{"formula": "ordered Hf0.5Zr2.5PAs", "sg": "Cm", "xc": "MS0", "remark": "doubtful: it includes the strain energy of another functional's geometry", "energy relative to the composition-weighted average of Hf3PAs and Zr3PAs in their Cmcm forms [meV per atom]": 4.677}